Computed values

Mo₂Fe₃Co₂Ni₃ in Pc, #7, 2:2 superlattice / PBEsol / mean nearest-neighbour (NN) distance of iron for a coordination number of 14 2.667 angstrom / mean nearest-neighbour (NN) distance of nickel for a coordination number of 14 2.663 angstrom